formula & space group & case & theory & remark & result \\
\hline
low quartz (SiO2) & - & As replacing Si neighboring Sn replacing Si, charge 0, spin 1/2, about C1 symmetry, nucleus: O with 1 Si at 1.62 Å and 1 As at 1.79 Å, 1.79 Å from the atom with the most spin & DD-PBE0 on HSE06 geometries & this charge is never the stable one & isotropic ¹⁷O hyperfine coupling a -160 MHz; axial ¹⁷O hyperfine coupling b (A∥ = a + 2b) -32.5 MHz; quadrupole coupling eQVzz/h of ¹⁷O -6.78 MHz; net spin on the atom (in its Voronoi cell) 0.191 electrons \\
monoclinic ZrO2 & No. 14 & Sc replacing Zr neighboring Ta replacing Zr, charge +1, spin 1/2, about C1 symmetry, nucleus: O with 3 Zr at 2.06 to 2.16 Å, 2.75 Å from the atom with the most spin & HSE & - & isotropic ¹⁷O hyperfine coupling a -5.73 MHz; axial ¹⁷O hyperfine coupling b (A∥ = a + 2b) -6.13 MHz; quadrupole coupling eQVzz/h of ¹⁷O 0.66 MHz; field-gradient asymmetry η 0.50; net spin on the atom (in its Voronoi cell) 0.034 electrons; net s spin on the atom (in its PAW sphere) 0.001 electrons \\
monoclinic Ga2O3 & - & C replacing O neighboring Ti replacing Ga, charge 0, spin 1/2, on the Ga site with 6 O at a mean 2.00 Å and the O site with 3 Ga at a mean 1.87 Å, about Cs symmetry, nucleus: O with 3 Ga at 1.87 to 2.08 Å and 1 Ti at 2.14 Å, 2.86 Å from the atom with the most spin, mean of 2 alike & PBEsol on HSE06 geometries & this charge is never the stable one & isotropic ¹⁷O hyperfine coupling a -3.28 MHz; axial ¹⁷O hyperfine coupling b (A∥ = a + 2b) -1.86 MHz; quadrupole coupling eQVzz/h of ¹⁷O -2.54 MHz; net spin on the atom (in its Voronoi cell) 0.011 electrons \\
HfZrO4 & No. 7 & La replacing Hf neighboring Ta replacing Hf, polar orthorhombic phase, Hf and Zr in alternate (001) planes, charge +1, spin 1/2, about C1 symmetry, nucleus: O with 1 O at 2.08 Å, 2 Hf at 2.21 to 2.25 Å and 2 Zr at 2.22 to 2.33 Å, 2.08 Å from the atom with the most spin & DD-PBE0 on HSE06 geometries & a lower, rearranged state exists & isotropic ¹⁷O hyperfine coupling a -65.6 MHz; axial ¹⁷O hyperfine coupling b (A∥ = a + 2b) -65.6 MHz; quadrupole coupling eQVzz/h of ¹⁷O -6.28 MHz; net spin on the atom (in its Voronoi cell) 0.400 electrons \\
monoclinic HfO2 & P21/c & Sn on Hf's site next to W on Hf's site, charge -1, spin 1/2, about C1 symmetry, nucleus: O with 3 Hf at 2.12 to 2.19 Å and 1 Sn at 2.33 Å, 5.57 Å from the atom with the most spin & r2SCAN on HSE06 geometries & this charge is never the stable one; may be spin-contaminated; in a test radical the isotropic part was over 25% off the all-electron value & isotropic ¹⁷O hyperfine coupling a 90.7 MHz; axial ¹⁷O hyperfine coupling b (A∥ = a + 2b) 9.95 MHz \\
alpha-Al2O3 & - & Zn replacing Al neighboring an Al vacancy, charge -2, spin 1, about C1 symmetry, nucleus: O with 2 Al at 1.85 to 1.90 Å and 1 Zn at 2.12 Å, 3.25 Å from the atom with the most spin & DD-PBE0 on HSE06 geometries & - & isotropic ¹⁷O hyperfine coupling a -27.7 MHz; axial ¹⁷O hyperfine coupling b (A∥ = a + 2b) -62.6 MHz; quadrupole coupling eQVzz/h of ¹⁷O -14.6 MHz; net spin on the atom (in its Voronoi cell) 0.818 electrons \\
cubic Y2O3 & Ia-3 & Ca on Y's site next to Ca on Y's site, charge -1, spin 1/2, on the Y site with 6 O at a mean 2.28 Å and the Y site with 6 O at a mean 2.28 Å, about C1 symmetry, nucleus: O with 3 Y at 2.25 to 2.28 Å and 1 Ca at 2.31 Å, 2.93 Å from the atom with the most spin & r2SCAN on HSE06 geometries & this charge is never the stable one; in a test radical the isotropic part was over 25% off the all-electron value & isotropic ¹⁷O hyperfine coupling a -11.0 MHz; axial ¹⁷O hyperfine coupling b (A∥ = a + 2b) -12.2 MHz \\
ZrSiO4 & I41/amd & Al on Si's site next to P on Si's site, charge +1, spin 1/2, about Cs symmetry, nucleus: O with 1 Al at 1.81 Å and 2 Zr at 2.23 to 2.34 Å, with the most spin & r2SCAN on HSE06 geometries & in a test radical the isotropic part was over 25% off the all-electron value & isotropic ¹⁷O hyperfine coupling a -82.7 MHz; axial ¹⁷O hyperfine coupling b (A∥ = a + 2b) -105 MHz \\
rutile GeO2 & - & Si replacing Ge neighboring a Ge vacancy, charge -2, spin 1, about C1 symmetry, nucleus: O with 3 Ge at 1.88 to 1.93 Å, 2.48 Å from the atom with the most spin & r2SCAN on HSE06 geometries & in a test radical the isotropic part was over 25% off the all-electron value & isotropic ¹⁷O hyperfine coupling a -8.78 MHz; axial ¹⁷O hyperfine coupling b (A∥ = a + 2b) -7.60 MHz \\
MgO & - & Na replacing Mg, charge 0, spin 1/2, about Cs symmetry, nucleus: O with 5 Mg at 2.02 to 2.12 Å and 1 Na at 2.21 Å, 3.09 Å from the atom with the most spin & PBEsol on HSE06 geometries & HSE06, which gave the structure, may spread the hole too far; its structure isn't quite that of the measured centre & isotropic ¹⁷O hyperfine coupling a -1.19 MHz; axial ¹⁷O hyperfine coupling b (A∥ = a + 2b) -6.83 MHz; net spin on the atom (in its Voronoi cell) 0.045 electrons \\